Within PBEsol, Fe3AlSi2 (P4/mmm) is found to have a formation energy of -0.58 eV per atom.
Within r2SCAN, BaRh2Ge2 (I4/mmm) is found to have a mean energy of a set of vacancies of 1.69 eV.